Calculated properties

Within binary-encounter-Bethe (BEB) theory on G0W0 levels//ωB97X-D3(BJ), gaseous NiMe2(cod) (name: (1,5-cyclooctadiene)dimethylnickel) (remark: not checked against measurements) is found to have an electron-impact total ionization cross section (TICS) at 8 eV of 0.117 Å², an electron-impact total ionization cross section (TICS) at 10 eV of 0.941 Å², an electron-impact total ionization cross section (TICS) at 12 eV of 2.05 Å², an electron-impact total ionization cross section (TICS) at 15 eV of 5.41 Å², an electron-impact total ionization cross section (TICS) at 20 eV of 12.1 Å² and an electron-impact total ionization cross section (TICS) at 30 eV of 22.1 Å².

gaseous LuF2 (name: lutetium difluoride) was studied in binary-encounter-Bethe (BEB) theory on G0W0 levels//ωB97X-D3(BJ) (remark: not checked against measurements), where its electron-impact total ionization cross section (TICS) at 8 eV equals 0.134 Å², its electron-impact total ionization cross section (TICS) at 10 eV equals 0.478 Å², its electron-impact total ionization cross section (TICS) at 12 eV equals 0.767 Å², its electron-impact total ionization cross section (TICS) at 15 eV equals 1.22 Å², its electron-impact total ionization cross section (TICS) at 20 eV equals 2.43 Å² and its electron-impact total ionization cross section (TICS) at 30 eV equals 4.14 Å².

gaseous Ni(CO)3(SMe2) (name: tricarbonyl(dimethyl sulfide)nickel) was studied in binary-encounter-Bethe (BEB) theory on G0W0 levels//ωB97X-D3(BJ) (remark: not checked against measurements), where its electron-impact total ionization cross section (TICS) at 8 eV equals 0.0729 Å², its electron-impact total ionization cross section (TICS) at 10 eV equals 0.658 Å², its electron-impact total ionization cross section (TICS) at 12 eV equals 1.40 Å², its electron-impact total ionization cross section (TICS) at 15 eV equals 2.71 Å², its electron-impact total ionization cross section (TICS) at 20 eV equals 6.86 Å² and its electron-impact total ionization cross section (TICS) at 30 eV equals 13.8 Å².

gaseous Hf(NMe2)3(OEt) (name: tris(dimethylamido)(ethoxo)hafnium) was studied in binary-encounter-Bethe (BEB) theory on G0W0 levels//ωB97X-D3(BJ) (remark: not checked against measurements), where its electron-impact total ionization cross section (TICS) at 8 eV equals 0.000894 Å², its electron-impact total ionization cross section (TICS) at 10 eV equals 1.07 Å², its electron-impact total ionization cross section (TICS) at 12 eV equals 2.76 Å², its electron-impact total ionization cross section (TICS) at 15 eV equals 6.50 Å², its electron-impact total ionization cross section (TICS) at 20 eV equals 15.1 Å² and its electron-impact total ionization cross section (TICS) at 30 eV equals 27.4 Å².

Within binary-encounter-Bethe (BEB) theory on Hartree-Fock orbitals with an ωB97M-V threshold, gaseous La(NH2)(NMe2)2 (name: amidobis(dimethylamido)lanthanum) (remark: not checked against measurements) is found to have an electron-impact total ionization cross section (TICS) at 8 eV of 0.165 Å², an electron-impact total ionization cross section (TICS) at 10 eV of 0.957 Å², an electron-impact total ionization cross section (TICS) at 12 eV of 2.21 Å², an electron-impact total ionization cross section (TICS) at 15 eV of 4.56 Å², an electron-impact total ionization cross section (TICS) at 20 eV of 9.54 Å² and an electron-impact total ionization cross section (TICS) at 30 eV of 16.7 Å².

Within binary-encounter-Bethe (BEB) theory on G0W0 levels//ωB97X-D3(BJ), gaseous ScCp2(SiH3) (name: bis(cyclopentadienyl)(silyl)scandium) (remark: not checked against measurements) is found to have an electron-impact total ionization cross section (TICS) at 8 eV of 0.0803 Å², an electron-impact total ionization cross section (TICS) at 10 eV of 1.23 Å², an electron-impact total ionization cross section (TICS) at 12 eV of 3.39 Å², an electron-impact total ionization cross section (TICS) at 15 eV of 7.47 Å², an electron-impact total ionization cross section (TICS) at 20 eV of 14.8 Å² and an electron-impact total ionization cross section (TICS) at 30 eV of 24.7 Å².

Within binary-encounter-Bethe (BEB) theory on G0W0 levels//ωB97X-D3(BJ), gaseous B(NMe2)2 (name: bis(dimethylamido)boron) (remark: not checked against measurements) is found to have an electron-impact total ionization cross section (TICS) at 8 eV of 0.196 Å², an electron-impact total ionization cross section (TICS) at 10 eV of 0.739 Å², an electron-impact total ionization cross section (TICS) at 12 eV of 1.57 Å², an electron-impact total ionization cross section (TICS) at 15 eV of 3.20 Å², an electron-impact total ionization cross section (TICS) at 20 eV of 7.32 Å² and an electron-impact total ionization cross section (TICS) at 30 eV of 13.4 Å².

Within binary-encounter-Bethe (BEB) theory on G0W0 levels//ωB97X-D3(BJ), gaseous Mg(NEtMe)(OH) (name: (ethylmethylamido)(hydroxo)magnesium) (remark: not checked against measurements) is found to have an electron-impact total ionization cross section (TICS) at 8 eV of 0.0634 Å², an electron-impact total ionization cross section (TICS) at 10 eV of 0.505 Å², an electron-impact total ionization cross section (TICS) at 12 eV of 1.22 Å², an electron-impact total ionization cross section (TICS) at 15 eV of 2.97 Å², an electron-impact total ionization cross section (TICS) at 20 eV of 6.59 Å² and an electron-impact total ionization cross section (TICS) at 30 eV of 11.7 Å².